First-principles data

[r²SCAN] orthorhombic Y2AuTe (010) surface in #63: vacuum work function = 3.43 eV